DFT results

When the (110) surface of Ti3In (Fm-3m) (4.6 Å film) is calculated with GGA-PBEsol (remark: doubtful: the cells may differ in a second way, such as a distortion that only some of them made, so their differences needn't come from the stated change), the WF is 4.02 eV.

When the (10-11) surface of ScPt3Ga3 (R-3) (11.0 Å film) is calculated with GGA-PBEsol, the DOS within ~0.2 eV of EF is 0.393 states/eV per atom.

When a slab model of the (001) surface of MoPt6Ni5 (film thickness ca. 11 Å, Miller indices {110} referred to the underlying tetragonal lattice) is calculated with GGA-PBEsol, the WF is 5.27 eV.

When Rb3AuI2 (No. 139) is calculated with r²SCAN, the calculated min. direct gap is 3.343 eV.

We ran SCAN+rVV10 on A15 trivanadium silicide (No. 223) and found that its DOS within ~0.4 eV of EF is 1.180 states/eV per atom.

When the (100) facet of Ta4W (No. 87) (slab thickness = 3.6 Å) is calculated with GAM, the WF is 4.01 eV.

We ran BLYP on the (001) surface of Rh2WO6 (P42/mnm) (4.5 Å film) (remark: doubtful: it includes the strain energy of another functional's geometry) and found that its E_surf is 1.67 J/m².

When a neutral Cu-on-Sb antisite in Cu3SbTe4 (I-42m) (40-atom cell, from the pure elements) is calculated with MACE-MPA-0 (machine-learned potential), the energy of formation is 0.43 eV.